## InSe (space group I4/mcm)
N12 results
maximum zone-centre phonon frequency ω_max of the modelled cell: 227.8 cm-1

## magnesium titanium nitride MgTiN2 (space group R-3m)
PET-OMAD-S (machine-learned potential) results
volume per atom: 9.7 A^3/atom